Calculated properties

Within r2SCAN meta-GGA, tetragonal Pd15SbY4 (space group P4/mmm) is found to have a D(E_F) with spin-orbit interaction of 0.25 per eV per atom.